Calculated properties

- Mo3VS8 in Imm2: r2SCAN+D3(BJ) lattice constant a 3.169 Å, lattice constant b 24.26 Å, lattice constant c 5.498 Å, density 4.677 g/cm³, mean distance to the nearest neighbour 2.376 Å, shortest distance from V to its first shell of neighbours 2.338 Å
- η2-AlCu in C2/m, +0.8% uniaxial strain along [100]: DFT-PBEsol lattice constant a 12.07 Å, lattice constant b 4.068 Å, lattice constant c 6.864 Å, density 5.457 g/cm³, mean distance to the nearest neighbour 2.453 Å, shortest distance from Cu to its first shell of neighbours 2.390 Å [experimental value: unstrained AlCu (η, C2/m): density 5.31 g/cm³]
- ordered PbSe0.5Te0.5 in R-3m, rhombohedral, at 0.5 GPa: DFT-PBEsol lattice constant a 4.416 Å, lattice constant c 21.61 Å, density 8.478 g/cm³, mean distance to the nearest neighbour 3.088 Å, shortest distance from Pb to its first shell of neighbours 3.054 Å, longest distance from Pb to its first shell of neighbours 3.192 Å
- Ge2BiSbTeSe4 in Cm, monoclinic, -3.6% equibiaxial strain in (100): DFT-PBE lattice constant a 13.57 Å, lattice constant b 5.642 Å, lattice constant c 9.062 Å, density 5.989 g/cm³, mean distance to the nearest neighbour 2.670 Å, shortest distance from Ge to its first shell of neighbours 2.551 Å
- La2ScAlO6 in I4/m, tetragonal, +0.8% equibiaxial strain in (001): DFT-PBEsol lattice constant a 5.538 Å, lattice constant c 7.813 Å, density 6.178 g/cm³, mean distance to the nearest neighbour 2.032 Å, shortest distance from Al to its first shell of neighbours 1.872 Å, longest distance from Al to its first shell of neighbours 1.933 Å
- Ni3Fe in R-3m, rhombohedral: DFT-PBEsol lattice constant a 2.460 Å, lattice constant c 24.18 Å, density 9.117 g/cm³, mean distance to the nearest neighbour 2.460 Å, shortest distance from Fe to its first shell of neighbours 2.460 Å, longest distance from Fe to its first shell of neighbours 2.463 Å
- W3Mo5N8 in Cm, +2% biaxial strain in the (001) plane: DFT-PBEsol lattice constant a 10.05 Å, lattice constant b 5.789 Å, lattice constant c 5.589 Å, density 11.68 g/cm³, mean distance to the nearest neighbour 2.150 Å, shortest distance from W to its first shell of neighbours 2.109 Å
- ScCu3Se3 in R-3, rhombohedral: DFT-r2SCAN lattice constant a 6.818 Å, lattice constant c 19.32 Å, density 6.053 g/cm³, mean distance to the nearest neighbour 2.453 Å, shortest distance from Se to its first shell of neighbours 2.406 Å, longest distance from Se to its first shell of neighbours 2.744 Å [experimental value: ScCu3Se3 (trigonal, Cu2Gd2/3Se2 type): density 6.34 g/cm³ (X-ray)]
- SnGe5N8 in R-3m, +1% uniaxial strain along [1-100]: DFT-PBE lattice constant a 6.008 Å, lattice constant c 14.74 Å, density 6.463 g/cm³, mean distance to the nearest neighbour 1.968 Å, shortest distance from Ge to its first shell of neighbours 1.915 Å, longest distance from Ge to its first shell of neighbours 2.071 Å
- wurtzite CdS in P63mc, hexagonal, -1.5% equibiaxial strain in (0001): DFT-PBE lattice constant a 4.140 Å, lattice constant c 6.928 Å, density 4.665 g/cm³, mean distance to the nearest neighbour 2.554 Å, shortest distance from S to its first shell of neighbours 2.554 Å, longest distance from S to its first shell of neighbours 2.566 Å [experimental value: unstrained CdS (P63mc): a = 4.137, c = 6.716 Å (300 K), density 4.84 g/cm³ (300 K)]
- CoNiAl2 in Pmm2, orthorhombic, uniaxially strained by +0.5% along [001]: DFT-PBE lattice constant a 2.696 Å, lattice constant b 3.640 Å, lattice constant c 5.072 Å, density 5.723 g/cm³, mean distance to the nearest neighbour 2.455 Å, shortest distance from Al to its first shell of neighbours 2.448 Å
- WVS2Te2 in P3m1, trigonal, +1.5% equibiaxial strain in (0001): PBE+D3(BJ) lattice constant a 3.376 Å, lattice constant c 12.52 Å, density 7.444 g/cm³, mean distance to the nearest neighbour 2.499 Å, shortest distance from V to its first shell of neighbours 2.354 Å, longest distance from V to its first shell of neighbours 2.354 Å